Formula  Space group  Case  Method  Remark  Calculated bandgap energy [eV]
MnVO4  I41md  -  r2SCAN+U  -  0.14
RuGa2O6  Pna2_1, No. 33  -  hybrid DFT (HSE06)  -  2.03
AgScC  I4mm, No. 107  spin polarization neglected  DFT (r2SCAN)  -  0.00
quadruple perovskite Fe4Cu3SmO12  -  -  r2SCAN+U  4f levels left out  1.00
Sr3La2As4  P21  -  DFT (r2SCAN)  -  0.99
Cd2AsI  I-42d  -  r2SCAN+rVV10  -  1.11
BeOsKH7  C2, No. 5  -  DFT (r2SCAN)  -  2.52
Sn3Cu2SiN4  Pm, No. 6  -  r2SCAN+rVV10  -  0.00